Simulation summary

VTiZr$_6$N$_2$ [Cm]
functional: PET-OMat-S (machine-learned potential)
highest Γ-point phonon frequency of the simulation cell: 596.2 1/cm

La₂Ce₄CoSn₂ [Amm2, orthorhombic]
functional: PET-OMat-S (machine-learned potential)
remark: doubtful: it relaxed to a cell whose proportions differ from the given one's by over 8%
highest Γ-point phonon frequency of the simulation cell: 143.2 1/cm
formation energy referenced to the P$\bar{6}$2m phases of La$_6$CoSn$_2$ and Ce$_6$CoSn$_2$: 31.95 meV per atom